Calculated properties

Crystal & Case & Theory & Electronic DOS in a window of about ±0.2 eV centered on the Fermi energy [states/eV per atom] & Spin polarization near the Fermi level [%] & Largest local magnetic moment (spin contribution) [μB] \\
\hline
MnPt2Ni9 & (0001) film, about 12 Å thick ({111} on the underlying cubic axes), with Co for the outermost Ni & HISS & 0.233 & 14.54 & 4.142 \\